{"formula": "melt-quenched amorphous InGaZnO4 (quench rate 270 K/ps)", "case": "O atom (of a hydroxyl; neighbours Zn at 1.96 Å (which has 4 O), Zn at 1.99 Å (4 O), Zn at 2.16 Å (5 O); H at 0.990 Å; 0.99 Å from the defect) at an O vacancy holding two H (charge +2; as one H on metal and a hydroxyl; the missing O was bonded to 2 Ga and 1 Zn; nearest metals Ga at 1.8 Å, Zn at 1.9 Å, Ga at 2.4 Å, In at 2.8 Å and Zn at 3.6 Å)", "xc": "r2SCAN", "remark": "such values missed their lab check; a learned potential made the glass; includes a lasting rearrangement of the glass", "¹⁷O quadrupole coupling constant (C_Q) [MHz]": -4.51, "asymmetry parameter of the nuclear quadrupole interaction": 0.42}